Computed values

PET-OMAD-S (machine-learned potential) predicts that chalcopyrite copper indium selenide in #122 has a formation energy of -0.40 eV per atom. Experimentally, it has a formation enthalpy of -200 kJ/mol.
LAK gives rhombohedral GaLaO₃ in #167 (remark: doubtful: it includes the strain energy of another functional's geometry) a formation energy of -3.05 eV per atom.